First-principles data

formula	theory	remark	result
cubic YP(100)/rhombohedral MoS2(0001)	r2SCAN+rVV10 with HSE06 band edges	this method failed a lab check: a barrier's change between two metals on one substrate	electron barrier 0.298 eV; hole barrier 1.11 eV
Fm-3m TiN(100) on I4/mmm Ba2PbO4(001)	r2SCAN+rVV10 with HSE06 band edges	this method failed a lab check: a barrier's change between two metals on one substrate	electron barrier -0.275 eV; hole barrier 2.68 eV
As(0001)–1L-WSi2N4 interface	r2SCAN+rVV10 with HSE06 band edges	this method failed a lab check: a barrier's change between two contacts, against spectra	electron barrier 1.51 eV; hole barrier 1.18 eV
monoclinic MoO2(10-1)/hexagonal AlN(11-20)	r2SCAN+rVV10 with HSE06 band edges	this method failed a lab check: a barrier's change between two metals on one substrate	electron barrier 3.49 eV; hole barrier 2.16 eV
TiGe2 on InP(110)	r2SCAN with HSE06 band edges	this method failed a lab check: a barrier's change between two contacts on one III–V crystal; this method failed a lab check: a barrier's change between two nitrides or other such compounds on Si or Ge	electron barrier 0.192 eV; hole barrier 1.14 eV
tetragonal NbGa3(112)/orthorhombic LaRhO3(110)	r2SCAN+rVV10 with HSE06 band edges	this method failed a lab check: a barrier's change between two metals on one substrate	electron barrier 0.379 eV; hole barrier 1.77 eV
Pd(111)–1L-HfSe2 interface	r2SCAN+rVV10 with HSE06 band edges	this method failed a lab check: a barrier's change between two contacts, against spectra	electron barrier 0.402 eV; hole barrier 0.734 eV
Zn contact to Ga2AsP(110)	r2SCAN with HSE06 band edges	this method failed a lab check: a barrier's change between two contacts on one III–V crystal; this method failed a lab check: a barrier's change between two nitrides or other such compounds on Si or Ge	electron barrier 1.14 eV; hole barrier 0.667 eV
cubic YPt2(111)/orthorhombic Si2N2O(110)	r2SCAN+rVV10 with HSE06 band edges	this method failed a lab check: a barrier's change between two metals on one substrate	electron barrier 3.54 eV; hole barrier 3.11 eV
RhTe2–1L-PdSe2 interface	r2SCAN+rVV10 with HSE06 band edges	this method failed a lab check: a barrier's change between two contacts, against spectra	electron barrier 1.22 eV; hole barrier 1.03 eV
hexagonal Cd(0001)/tetragonal SnO2(100)	r2SCAN+rVV10 with HSE06 band edges	this method failed a lab check: a barrier's change between two metals on one substrate	electron barrier -0.461 eV; hole barrier 3.31 eV
hexagonal Ti2AlN(0001)/cubic Y2O3(110)	r2SCAN+rVV10 with HSE06 band edges	this method failed a lab check: a barrier's change between two metals on one substrate	electron barrier 1.17 eV; hole barrier 4.51 eV
Tm on AlAs(001)	r2SCAN with HSE06 band edges	this method failed a lab check: a barrier's change between two contacts on one III–V crystal; this method failed a lab check: a barrier's change between two nitrides or other such compounds on Si or Ge; 4f levels left out	electron barrier 0.427 eV; hole barrier 1.57 eV
Ag(111)/YTaO4(−111)	r2SCAN+rVV10 with HSE06 band edges	-	electron barrier 1.70 eV
Cmcm TiSi2(021) on Pnma YScO3(100)	r2SCAN+rVV10 with HSE06 band edges	this method failed a lab check: a barrier's change between two metals on one substrate	electron barrier 2.25 eV; hole barrier 4.05 eV
orthorhombic IrGe(011)/cubic LiI(111), fit 2	r2SCAN+rVV10 with HSE06 band edges	this method failed a lab check: a barrier's change between two metals on one substrate	electron barrier 3.40 eV; hole barrier 1.56 eV
monolayer PtSe2 on Re(0001)	r2SCAN+rVV10 with HSE06 band edges	this method failed a lab check: a barrier's change between two contacts, against spectra	electron barrier 1.02 eV; hole barrier 0.718 eV
P63/mmc Hf(0001) on P63/mmc Sc2O2S(0001)	r2SCAN+rVV10 with HSE06 band edges	this method failed a lab check: a barrier's change between two metals on one substrate	electron barrier 0.415 eV; hole barrier 2.83 eV
Tl(0001)/MgF2(110)	r2SCAN+rVV10 with HSE06 band edges	-	electron barrier 2.08 eV
cubic V3Sn(100)/tetragonal SnO2(100)	r2SCAN+rVV10 with HSE06 band edges	this method failed a lab check: a barrier's change between two metals on one substrate	electron barrier -0.479 eV; hole barrier 3.33 eV
Os(10-10)–1L-WSi2N4 interface	r2SCAN+rVV10 with HSE06 band edges	this method failed a lab check: a barrier's change between two contacts, against spectra	electron barrier 1.13 eV; hole barrier 1.56 eV
cubic Au(100)/cubic GeTe(100)	r2SCAN+rVV10 with HSE06 band edges	this method failed a lab check: a barrier's change between two metals on one substrate	electron barrier 0.382 eV; hole barrier -0.100 eV
a-Si2Ta2O9 gate dielectric on 4H-SiC	r2SCAN with hybrid band edges	a learned potential made the glass; this method failed a lab check: barrier for electrons	electron barrier 1.04 eV
cubic HoTe(100)/cubic ZrO2(111)	r2SCAN+rVV10 with HSE06 band edges	this method failed a lab check: a barrier's change between two metals on one substrate; 4f levels left out	electron barrier 0.213 eV; hole barrier 4.78 eV
monolayer WSSe (S side down) on Pt(110)	r2SCAN+rVV10 with HSE06 band edges	this method failed a lab check: a barrier's change between two contacts, against spectra	electron barrier 0.862 eV; hole barrier 1.07 eV
monolayer SnS2 on 1T-TaSe2	r2SCAN+rVV10 with HSE06 band edges	this method failed a lab check: a barrier's change between two contacts, against spectra	electron barrier 0.297 eV; hole barrier 2.17 eV
tetragonal In(101)/monoclinic ScAl3N4(010) [wurtzite (11-20)]	r2SCAN+rVV10 with HSE06 band edges	this method failed a lab check: a barrier's change between two metals on one substrate	electron barrier 1.90 eV; hole barrier 3.14 eV
Pt(001)/SrO(001)	r2SCAN+rVV10 with HSE06 band edges	-	electron barrier 2.98 eV
cubic YH2(110)/cubic SrTiO3(100)	r2SCAN+rVV10 with HSE06 band edges	this method failed a lab check: a barrier's change between two metals on one substrate	electron barrier 0.131 eV; hole barrier 3.20 eV
C49-TiSi2 contact to AlP(001)	r2SCAN with HSE06 band edges	this method failed a lab check: a barrier's change between two contacts on one III–V crystal; this method failed a lab check: a barrier's change between two nitrides or other such compounds on Si or Ge	electron barrier 0.961 eV; hole barrier 1.30 eV
ScSi contact to SiGe(001)	r2SCAN with HSE06 band edges	-	electron barrier 0.532 eV; hole barrier 0.502 eV
Ru(0001)/ThO2(111)	r2SCAN+rVV10 with HSE06 band edges	-	electron barrier 2.38 eV